| crystal | space group | functional | lowest optical phonon at the zone centre (negative if imaginary) [cm⁻¹] |
|---|---|---|---|
| CoCuAl3 | R3m | DFT-PBEsol | 94.45 |
| Co$_{2}$Pt$_{3}$Ni$_{4}$ | #12 | PET-OMat-S (machine-learned potential) | 103.4 |
| Sc2CuGa2 | C2/m | PET-OMat-S (machine-learned potential) | 82.05 |
| Mg$_{2}$Rh$_{3}$Si | #65 | PET-OMAD-S (machine-learned potential) | 106.0 |
| CoAu$_{2}$CuSn$_{4}$ | #156 | PET-OMat-S (machine-learned potential) | 46.04 |
| Sr$_{2}$RhGa | #160 | MACE-MPA-0 (machine-learned potential) | 69.95 |
| ScHf$_{3}$C$_{2}$S$_{2}$ | #156 | DFT-PBEsol | 81.00 |
| NbCo$_{2}$Cu | #225 | PET-OMat-S (machine-learned potential) | 199.0 |
| Pt$_{3}$Au$_{2}$ | #166 | PET-OMat-S (machine-learned potential) | 26.83 |
| Sn$_{2}$SiGe$_{3}$ | #119 | PET-OMat-S (machine-learned potential) | 52.79 |
| Ca2ZnO3 | Immm | MACE-MPA-0 (machine-learned potential) | -120.8 |
| Ag$_{4}$SiSe$_{4}$ | #8 | MACE-MPA-0 (machine-learned potential) | 31.20 |